Simulation summary

Calculations on tetragonal GdYCr2O8 (gadolinium yttrium chromium oxide) (space group I-4m2) with r2SCAN+U yield an average QTAIM charge of Gd of 2.24 e, an average QTAIM charge of Y of 2.31 e, an average QTAIM charge of Cr of 2.12 e and an average QTAIM charge of O of -1.10 e.
Calculations on trigonal Ba3NiOs2O9 (barium nickel osmium oxide) (space group P-3m1) with r2SCAN+U yield an average QTAIM charge of Ba of 1.60 e, an average QTAIM charge of Ni of 1.41 e, an average QTAIM charge of Os of 2.27 e and an average QTAIM charge of O of -1.19 e.
Calculations on tetragonal Sr-Mg-In-Sn compound Sr2Mg3InSn4 (space group P-4m2) with r2SCAN meta-GGA yield an average QTAIM charge of Sr of 1.41 e, an average QTAIM charge of Mg of 1.46 e, an average QTAIM charge of In of -0.07 e and an average QTAIM charge of Sn of -1.78 e.
With r2SCAN+rVV10, we obtain for BaCuScTeS2 (space group Cmcm) an average QTAIM charge of Ba of 1.44 e, an average QTAIM charge of Cu of 0.27 e, an average QTAIM charge of Sc of 1.81 e, an average QTAIM charge of Te of -1.00 e and an average QTAIM charge of S of -1.26 e.
Calculations on antiperovskite InNd3N (space group Pm-3m) with r2SCAN meta-GGA yield an average QTAIM charge of Nd of 1.30 e, an average QTAIM charge of In of -1.98 e and an average QTAIM charge of N of -1.92 e.
Calculations on orthorhombic Ca-Y-Ni compound CaYNi2 (space group Amm2) with r2SCAN meta-GGA yield an average QTAIM charge of Ca of 1.28 e, an average QTAIM charge of Y of 1.48 e and an average QTAIM charge of Ni of -1.38 e.
With r2SCAN meta-GGA, we obtain for orthorhombic Y-Rh-Ga compound YRh2Ga3 (space group Cmcm) an average QTAIM charge of Y of 1.71 e, an average QTAIM charge of Rh of -0.98 e and an average QTAIM charge of Ga of 0.08 e.
With r2SCAN meta-GGA, we obtain for Na5HgS3 (space group C2/c) an average QTAIM charge of Na of 0.84 e, an average QTAIM charge of Hg of 0.04 e and an average QTAIM charge of S of -1.41 e.